Calculated properties

compound & space group & method & remark & result \\
\hline
monoclinic CrTeS$_4$ & P2/m & r²SCAN+rVV10 & - & E$_f$ -0.4 eV per atom \\
orthorhombic Ca$_2$Cu$_2$Sn$_3$ & Cmcm & r²SCAN & - & mean Bader effective charge Q$_B$ of Ca 1.37 e; mean Bader effective charge Q$_B$ of Cu -0.29 e; mean Bader effective charge Q$_B$ of Sn -0.72 e \\
orthorhombic SrYAuSe$_3$ & Cmcm & r²SCAN+rVV10 & - & electron density-of-states effective mass 0.50 m_0; N$_C$ (300 K) 8.9e+18 per cm³; spacing of the two lowest CBs 0.14 eV; effective mass of holes 0.64 m_0; density-of-states mass m$_d$* for holes 0.78 m_0; effective density of states in the valence band at 300 K 1.7e+19 per cm³ \\
Y2Sc5Zr & Pbam & r²SCAN & - & density of states at the Fermi level 1.29 per eV per atom \\
tetragonal La$_8$Rh$_5$Ag & I$\bar{4}$ & r²SCAN & - & PDOS(E$_F$) of lanthanum 5d orbitals per eV per atom of La 0.30; PDOS(E$_F$) of lanthanum 4f orbitals per eV per atom of La 0.033; PDOS(E$_F$) of rhodium 4d orbitals per eV per atom of Rh 0.082; PDOS(E$_F$) of silver 4d orbitals per eV per atom of Ag 0.019 \\
rhombohedral Na$_4$MnPu$_3$Se$_8$ & R$\bar{3}$m & r²SCAN+rVV10 & - & theoretical electronic band gap 0.0 eV \\
tetragonal Mg$_5$Pd$_4$Zn$_4$ & I4/m & r²SCAN & - & volume 17 Å³ per atom \\
orthorhombic CaMg$_3$Au$_2$ & Pmc2$_1$ & r²SCAN & - & spectral width of the indefinite-permittivity range 0.00 eV; average interband dielectric loss factor ε″ over the 800–2500 nm band 37 \\
orthorhombic Pt$_3$InO$_6$ & Cmmm & r²SCAN & - & 400–700 nm absorption cross section per volume of a sphere in water in the small-particle limit 10 μm²/μm³; 700–1350 nm absorption cross section per volume of a sphere in water in the small-particle limit 3.2 μm²/μm³ \\
ScNbIr2Sb2 & Pmn21 & r²SCAN & - & E$_f$ -0.9 eV per atom \\
monoclinic ordered Rb$_{0.5}$K$_{0.5}$TlO & Cm & r²SCAN & - & energy separation ΔE to the next valence band 0.77 eV \\
orthorhombic La$_3$CoCu$_2$ & Pnma & r²SCAN & - & density of states at the Fermi level 0.87 per eV per atom \\
orthorhombic La$_4$Rh$_3$Ge & Pmm2 & r²SCAN & - & unscreened Drude plasma energy 2.85 eV; lowest unscreened intraband plasma energy over electric-field directions 2.26 eV; lowest plasmon frequency 10.24 eV; percentage of solar radiation absorbed by an opaque slab 45 %; visible light transmittance of a 10 nm film 20 %; spectral width of the indefinite-permittivity range 0.00 eV \\
monoclinic RhTe$_2$S$_6$ & C2/m & r²SCAN+rVV10 & metallic, and in good metals electrons carry most of the heat & bulk-to-shear modulus ratio 2.28; P-wave velocity V$_P$ 3.44 km/s; transverse sound velocity 1.81 km/s; v$_m$ 2.02 km/s; characteristic Debye temperature Θ 213 K; κ$_{min}$ 0.49 W/(m K) \\
triclinic C$_9$H$_6$FeO$_8$ & P$\bar{1}$ & r²SCAN+rVV10 & - & hull distance 334 meV atom⁻¹; cohesive energy per atom 5.18 eV per atom; density 1.83 g/cm3 \\
tetragonal ScNi$_2$B$_2$ & I4/mmm & r²SCAN & metallic, and in good metals electrons carry most of the heat & bulk-to-shear modulus ratio 1.80; P-wave velocity V$_P$ 7.89 km/s; transverse sound velocity 4.46 km/s; v$_m$ 4.96 km/s; characteristic Debye temperature Θ 683 K; κ$_{min}$ 2.0 W/(m K) \\